First-principles data

compound	space group	theory	volume per atom [Å^3/atom]
Al2PAs	Cm	PET-OMat-S (machine-learned potential)	22.1